Formula	Symmetry	System	Theory	Remark	Result
free pair of neutral argon and lead atoms	-	lowest electronic state found, spin-unrestricted	scalar-relativistic ωB97M-V	unlike r2SCAN's	N↑ − N↓ at 0.6 Å separation 2
F-terminated β-Ga2O3(010) (11.6 F/nm²)	-	reaction Ga* + 3 F* + N2H4(g) → Ga vacancy + GaF3(N2H4)(g) at a top Ga atom (originally bonded to 3 F and 2 O), 1.37 nm² cell	RPBE//r2SCAN+rVV10	not checked against measurements; the surface is metastable, as it has a lower form	overall reaction energy per atom removed 0.92 eV
TaAl3	I4/mmm, #139	(100) face, D022 structure, 15.3 Å slab, relaxed in the 1×1 cell, cut between atomic planes 1.92 Å apart, with Ta and Al outermost on both sides, for the outermost Al atom	DFT-r2SCAN	-	outward displacement from the ideal bulk position 0.01 Å; in-plane displacement from the bulk position 0.07 Å; partial charge from Bader analysis 0.28 e; closest Al–Al separation 2.693 Å
wurtzite ZnO	P63mc	interstitial H, charge +1, C3v symmetry, local vibrational mode: the highest of 3, mainly a stretch of O-H	RPBE at r2SCAN's lattice	-	wave number within the harmonic approximation 3627 cm-1
MoI3* on Si-terminated Mo5Si3(110)	-	-	r2SCAN+rVV10//rev-vdW-DF2	the same calculation in rev-vdW-DF2 missed its lab check	E_ads (negative if bound) -5.73 eV; reaction energy of formation from solid molybdenum, gaseous HI and gaseous H2 -5.31 eV
N2H4(ads) on O-precovered Mo(110) with an O areal density of 8.0 × 10^14 cm⁻²	-	1.12 nm² cell	RPBE//rev-vdW-DF2	the same calculation in rev-vdW-DF2 missed its lab check on clean surfaces	E_ads (negative if bound) -0.79 eV; adsorption energy difference from the bare surface (positive if weaker) 0.13 eV
Na2Li5Sn4	R-3m	r2SCAN structure	LAK + Boltzmann transport with a constant mean free path	the same calculation in r2SCAN missed its lab check; so anisotropic that a polycrystal's value can lie far from the mean; numerically unsure, as it hardly conducts in one direction	nH(295 K) from the magnitude of the mean Hall coefficient 1.64 ×10²² cm⁻³
clean (111) facet of Cu	-	imidazole adsorbed, 0.88 nm² cell	transition-state theory on r2SCAN+rVV10	-	Arrhenius E_des for intact molecular desorption at 250 °C 0.91 eV; log10 of the frequency factor for molecular desorption in s⁻¹ at 250 °C 16.5; log10 k_des (k_des in s⁻¹) for desorption of the intact molecule at 150 °C 5.6; log10 k_des (k_des in s⁻¹) for desorption of the intact molecule at 250 °C 7.7; log10 k_des (k_des in s⁻¹) for desorption of the intact molecule at 350 °C 9.1; log10 k_des (k_des in s⁻¹) for desorption of the intact molecule at 450 °C 10.1
the reaction Al(CH3CH(CH3)O)(CH3)* → Al(CH3CH(CH3)O)* + CH3* on Al-terminated Al3Ti(110)	-	-	harmonic transition-state theory on r2SCAN+rVV10//rev-vdW-DF2	the same calculation in rev-vdW-DF2 missed its lab check on barriers	log10(k1/s⁻¹), forward step, T = 200 °C 2.9; log10(k1/s⁻¹), forward step, T = 300 °C 4.7; log10(k1/s⁻¹), forward step, T = 400 °C 5.9; lg(k_rev/s⁻¹) at 300 °C, site-normalised, unit coverages 12.8
BaAg5	P6/mmm, #191	averaged over orientations, single crystal with fully diffuse surfaces	PBEsol + a Boltzmann size-effect model	not checked against measurements; its bulk resistivity comes from a calculation that missed its lab check	square-wire resistivity at 295 K and 5 nm linewidth 65.8 μΩ·cm; square-wire resistivity at 295 K and 10 nm linewidth 47.1 μΩ·cm; square-wire resistivity at 295 K and 20 nm linewidth 37.6 μΩ·cm; square-wire resistivity at 295 K and 50 nm linewidth 32.0 μΩ·cm
reaction Rh(MeCp)(chd)* + O* → Rh(cyclo[C(CH2)CHCHCHCH])(chd)* + OH* on Rh(111)	-	chd: 1,3-cyclohexadiene	RPBE//rev-vdW-DF2	-	transition-state energy relative to the separately adsorbed reactants 1.27 eV
surface monovacancy on fcc Ir(210)	-	ideal cut	r2SCAN + transition-state theory with r2SCAN vibrations	this method missed its lab check on pure metals' adatoms; this ideal face wouldn't be stable in equilibrium	log10 of the in-plane defect diffusivity perpendicular to [001] in cm²/s at 300 °C -14.8
amorphous In-Ga-Zn-O (In:Ga:Zn = 1:3:6)	-	O atom (neighbours Ga at 1.86 Å (which has 4 O), Zn at 1.95 Å (4 O), Zn at 2.00 Å (3 O), Zn at 2.24 Å (4 O); 2.69 Å from the defect) at an O vacancy (charge 0; the missing O was bonded to 4 Zn; nearest metals Zn at 1.6 Å, Zn at 1.7 Å, Zn at 1.8 Å, Zn at 1.9 Å and Zn at 2.7 Å)	DFT-r2SCAN	such values missed their lab check; a learned potential made the glass	¹⁷O QCC (C_Q) 3.23 MHz; quadrupolar asymmetry parameter ηQ 0.35
4H-SiC	P63mc	S on C's site, 4H polytype, hexagonal (h) C site, charge +2, no free-carrier scattering, 1e20 defects/cm³, averaged over directions	PBEsol (partly with r2SCAN force constants) + T-matrix and Boltzmann transport	the same calculation in r2SCAN missed its lab check on dopants that give free carriers	lattice thermal conductivity κL at 300 K in the mass-only approximation for defect scattering 339 W/(m K)
O-deficient site (V_O) with added N close to the a-SiO2/a-InGaZnO4 interface	-	2.2 Å into the amorphous InGaZnO4 from interface 1	DFT-HSE06	one site in one model; this method missed its lab check	isotropic 14N hyperfine splitting constant of the atom bearing the most spin density, in the +3 charge state 19.8 MHz
amorphous In2O3 (a-In2O3)	-	O atom (bonded to 3 In; 3.42 Å from the defect) at interstitial H (charge +1; as a hydroxyl; nearest metals In at 2.7 Å, In at 2.8 Å, In at 3.1 Å, In at 3.2 Å and In at 3.2 Å)	DFT-r2SCAN	not checked against measurements; a learned potential made the glass; includes a lasting rearrangement of the glass; without the cell's charged background, about 0.2 eV higher per unit of positive charge; with the core hole its sign may differ	initial-state O 1s core-level binding energy shift relative to the O average in the defect-free film -0.18 eV; O 1s binding energy shift in the initial-state approximation, relative to the same atom without the defect -0.02 eV